CH₃C(O)CHCHCHC* → CH₃C(O)CHCCHC* + H* on Ru(0001)
functional: rev-vdW-DF2
C-H distance in the transition state (breaking bond): 1.58 Å
magnitude of the transition state's imaginary frequency (rigid slab): 834 cm-1
net Bader charge on the adsorbate in the transition state: -1.15 e
zero-point correction to the forward barrier: -0.17 eV